First-principles data

LDA run on Cd2Al7GeAs8S2 in No. 8, distant pair (remark: doubtful) finished: net μ_spin per cell = 0.159 μ_B, maximum site-projected spin moment = 0.040 μ_B
rVV10 run on SiBiTe3 in No. 148, freestanding sheet, 2-layer-thick film finished: cleavage energy = 0.37 J m⁻²
PBEsol run on La2Rh3Ge in No. 166, neutral B interstitial, 24-atom simulation cell finished: near-Fermi-level density of states (DOS, window half-width ≈ 0.4 eV) = 0.546 states/eV per atom
PBEsol+D3(BJ) run on AgSbS2 (silver antimony disulfide) in No. 62, (100) surface, t_film = 12.3 Å (remark: doubtful: it includes the strain energy of another functional's geometry) finished: γ_surf = 0.65 J m⁻²
PET-OMAD-S (machine-learned potential) run on Nb3Al8 in No. 12, (100) surface, t_film = 9.2 Å finished: γ_surf = 2.07 J m⁻²
HSEsol run on ordered W1.5Mo1.5Al in No. 25 finished: near-Fermi-level density of states (DOS, window half-width ≈ 0.4 eV) = 0.344 states/eV per atom, GH = 153.0 GPa, VRH Young's modulus = 386.5 GPa, Hill-averaged Poisson ratio = 0.263, polycrystalline longitudinal elastic wave velocity vl = 6.172 km s⁻¹, isotropic aggregate VS = 3.498 km s⁻¹
r2SCAN+rVV10 run on Ta3W3B4 in No. 8, Cl atom occupying a B lattice site (site 1 of 3), substituted fraction x = 1/12 finished: near-Fermi-level density of states (DOS, window half-width ≈ 0.4 eV) = 0.362 states/eV per atom
LDA run on ordered WSe1.5Te0.5 in No. 187 finished: computed largest gap near EF = 0.772 eV, computed HOMO-LUMO gap = 0.772 eV